Calculated properties

[PBEsol ΔSCF on r2SCAN+rVV10 geometries] pristine AlN(101̄0), surface Al atom (bonded to 3 N, and to N of the adsorbate; level with the adsorbate-free surface's top heavy atom) beside reacted SiH3(NMe2) (split into C2H8NSi (on Al and N) and H (on Al)), coverage 1.08 per nm² (remark: its lab check passed, but had no case like this; other products may be lower): binding energy offset of the aluminum 2p3/2 photoemission peak from the substrate's own peak = 0.22 eV
[PBEsol ΔSCF on r2SCAN+rVV10 geometries] clean amorphous Al₂O₃, surface Al atom (bonded to 4 O, and to O of the adsorbate; 1.1 Å below the adsorbate-free surface's top heavy atom) beside intact adsorbed acetic acid, coverage 0.90 per nm² (remark: one small patch, and a learned potential made the glass; at best metastable, as a reacted form is lower): binding energy offset of the aluminum 2p3/2 photoemission peak from the substrate's own peak = 0.37 eV